We ran r²SCAN on GaIn2F5 [P4/mmm] and found that its gap slope with pressure is -185 meV/GPa, its calculated gap slope with log volume is 4.77 eV, its calculated least direct gap slope with log volume is 0.29 eV and its hydrostatic bulk modulus is 25.8 GPa.
When FeCa4N4 [Ibca] is calculated with r²SCAN, the gap slope with pressure is -8.2 meV/GPa, the calculated gap slope with log volume is 0.79 eV, the calculated least direct gap slope with log volume is 1.42 eV, the log moment slope with log volume is 0.20 and the hydrostatic bulk modulus is 96.4 GPa.